Li2ZrF6 (space group P-31m, #162), (11-20) surface, 10.0 Å film | GGA-PBEsol | VBM depth below vacuum 8.16 eV
Sn2PtSe6 (space group P-31m, #162), sheet, 4 layers | rVV10 | VBM depth below vacuum 5.76 eV
CsLiCl2 (space group P4/nmm), (100) surface, 12.1 Å film | GGA-PBEsol | VBM depth below vacuum 6.21 eV
CdGaNO (space group Pca2_1, #29), (0 1 0) surface, 13.8 Å film | HSE | VBM depth below vacuum 5.41 eV
roterbärite (CuPdBiSe3), (0 1 0) surface, 7.9 Å film | rMS-RPBEl | VBM depth below vacuum 4.99 eV
ordered In0.2Ga0.8As (space group I-4m2, #119), (1 0 0) surface, 4.1 Å film | r2SCAN+rVV10 | VBM depth below vacuum 5.27 eV
NbCuTe2 (space group P2_1/m, #11), (0 1 0) surface, 3.8 Å film | HSE | VBM depth below vacuum 4.75 eV
Y2GeCl2 (space group R-3m, #166), sheet, 1 layer | HSE12s | VBM depth below vacuum 4.46 eV
Ba2N2F (space group C2/c, #15), (0 1 0) surface, 8.2 Å film | HSEsol (remark: doubtful: this k-mesh is coarse for a metal) | VBM depth below vacuum 1.62 eV
TaTi2O6 (space group P4_2/mnm, #136), (0 0 1) surface, 8.9 Å film | PBEsol+SOC | VBM depth below vacuum 3.63 eV
Pd2S3 (space group Pmmn, #59), sheet, 2 layers | HSE06+D3 | VBM depth below vacuum 5.68 eV
CaPtP (space group Pmc2_1, #26), (1 1 0) surface, 11.5 Å film | HISS | VBM depth below vacuum 3.68 eV
Cs2TlAs (space group P21/m), (010) surface, 7.5 Å film | TASK | VBM depth below vacuum 1.89 eV
SrPtPoO6 (space group P312, #149), (11-20) surface, 10.8 Å film | optB86b-vdW | VBM depth below vacuum 6.05 eV
α-CaF2, (3 1 1) surface, 9.8 Å film | r²SCAN | VBM depth below vacuum 7.79 eV; vs lab value: CaF2 (Fm-3m): ionisation energy 11.96 eV (printed as work function, counted from valence band top)
ZnHfN2 (space group R-3m, #166), (11-20) surface, 13.2 Å film | GGA-PBEsol | VBM depth below vacuum 4.32 eV